Computed values

crystal	case	theory	remark	result
gaseous c-C5F8	name: octafluorocyclopentene	ωB97M-V//ωB97X-D3(BJ)	-	E(cation//cation) − E(cation//neutral) -0.51 eV
gaseous GeH2(SMe2)	name: (dimethyl sulfide)dihydridogermanium	ωB97M-V//ωB97X-D3(BJ)	-	E(cation//cation) − E(cation//neutral) -0.66 eV
gaseous InMe2(acac)	name: (acetylacetonato)dimethylindium	ωB97M-V//ωB97X-D3(BJ)	-	E(cation//cation) − E(cation//neutral) -0.48 eV
gaseous InH(NMe2)2	name: bis(dimethylamido)hydridoindium	ωB97M-V//ωB97X-D3(BJ)	-	E(cation//cation) − E(cation//neutral) -0.45 eV
gaseous WF3	name: tungsten trifluoride	ωB97M-V//ωB97X-D3(BJ)	a ground state's spin is unsure; spin-contaminated	E(cation//cation) − E(cation//neutral) -0.59 eV
gaseous RuCl2(CO)	name: carbonyldichlororuthenium	ωB97M-V//ωB97X-D3(BJ)	a ground state's spin is unsure	E(cation//cation) − E(cation//neutral) -0.34 eV
gaseous Fe(C4H6)	name: (butadiene)iron	ωB97M-V//ωB97X-D3(BJ)	spin-contaminated	E(cation//cation) − E(cation//neutral) -0.51 eV
gaseous PdBr2	name: palladium dibromide	ωB97M-V//ωB97X-D3(BJ)	-	energy of the optimised, rearranged cation relative to the vertically ionised molecule -0.81 eV; anion relaxation energy (E_relaxed − E_neutral geometry) -1.20 eV